Simulation summary

r2SCAN gives FeCo10B3 [Fm-3m] a magnetisation μ0M in r2SCAN of 1.47 T.
r2SCAN predicts that Fe3Ni12Ge [No. 123] has a magnetisation μ0M in r2SCAN of 1.13 T.
r2SCAN predicts that Co2GaAl [No. 225] has a magnetisation μ0M in r2SCAN of 0.00 T.
r2SCAN gives Fe7Co2 [No. 164] a magnetisation μ0M in r2SCAN of 2.50 T, a self-consistent anisotropy field in r2SCAN of 0.2 T, a self-consistent bound on the energy product in r2SCAN of 403 kJ/m³ and a self-consistent magnetic hardness κ in r2SCAN of 0.21.